Within DD-PBE0 on HSE06 geometries, a Ge–H defect pair (Ge_Al–H_i) in alpha-alumina (R-3c) (charge +1, spin 1/2, about C1 symmetry, nucleus: Al with 6 O at 1.83 to 1.99 Å, 3.45 Å from the atom with the most spin) (remark: this charge is never the stable one) is found to have a ²⁷Al nuclear quadrupole coupling constant (NQCC) of -3.11 MHz and an integrated spin magnetization in the atom's Voronoi volume of 0.005 electrons.
a single N atom inserted into amorphous MoN (in one cell, at the most stable site, with nearby atoms Mo 2.02, Mo 2.04, Mo 2.09, Mo 2.13 Å away, without zero-point energy) was studied in PBEsol on rescaled r²SCAN geometries (remark: not checked against measurements; a learned potential made the glass), where its solution energy per atom at the energetically most favourable site, relative to N2(g) equals -0.59 eV.
A Cl atom (in Cl3Hf; bonded to Hf; accepting an H bond from O; one of 3 alike) of the adsorbed product of the step O-H* + HfCl4 → O-HfCl3* + HCl on hydroxylated rutile SnO2(110), with 4.7 terminal OH and 4.7 bridging OH per nm² (coverage 0.78 per nm²) was studied in r²SCAN+rVV10 (remark: the product may have lower forms), where its d(Cl–Hf) equals 2.44 angstrom, its length of the hydrogen bond accepted from oxygen, measured between H and the acceptor equals 2.10 angstrom and its vertical distance above the highest heavy atom of the adsorbate-free surface equals 2.2 angstrom.
Within r²SCAN+rVV10, isolated Fe atom on free-standing monolayer h-BN with a four-atom hole (one N and its 3 neighbours) passivated by one H on each of its 6 rim atoms (where it lands) is found to have a Fe Bader charge of 0.12 e, a Hirshfeld magnetic moment of Fe of 3.79 μ_B, a spin moment of the whole cell (N↑ − N↓) of 4 μ_B and a minimum Fe–B separation of 2.21 angstrom.